Computed values

r2SCAN+rVV10 run on Bi25O24Cl27 (space group #8) finished: atomic volume = 20 A^3/atom